First-principles data

According to HSE06 hybrid DFT, Li on Zr's site in monoclinic ZrO2 in P21/c (in its lowest form at each charge) (remark: not checked against measurements) has a lowest principal value of the elastic dipole (positive if it expands the crystal) (charge -1, Fermi level at the valence band top) of -7.0 eV, a middle principal value of the elastic dipole (positive if it expands the crystal) (charge -1, Fermi level at the valence band top) of -2.8 eV and a highest principal value of the elastic dipole (positive if it expands the crystal) (charge -1, Fermi level at the valence band top) of 8.5 eV. At the DD-r²SCAN level, the Mg–vacancy complex ($\mathrm{Mg_{Al}}$–$\mathrm{V_{Al}}$) in w-aluminum nitride (charge-state-specific ground-state geometry) (remark: the pair may not be bound; not checked against measurements) shows a lowest principal value of the elastic dipole (positive if it expands the crystal) (charge -2, Fermi level at the valence band top) of -3.1 eV, a middle principal value of the elastic dipole (positive if it expands the crystal) (charge -2, Fermi level at the valence band top) of 21.2 eV and a highest principal value of the elastic dipole (positive if it expands the crystal) (charge -2, Fermi level at the valence band top) of 24.8 eV.